Simulation summary

| Formula | Symmetry | Case | Theory | Remark | Change in unrelaxed cleavage energy per Nb atom with respect to the pristine crystal [eV] | Maximum traction under rigid separation (estimated at the r2SCAN peak-traction opening) [GPa] | Relative change in cohesive strength vs. the pure crystal (estimated at the r2SCAN peak-stress separation) [%] |
|---|---|---|---|---|---|---|---|
| ruthenium | No. 194 | cleavage through a sheet of Nb on Ru sites in the (0001) plane, niobium sheet concentration 3.95/nm², equivalent to 1 in every 4 primitive planar cells, neutral supercell, split at an interlayer distance of 2.13 Å | RPBE on rescaled r2SCAN geometries | not checked against measurements | -0.08 | 33.7 | -3.4 |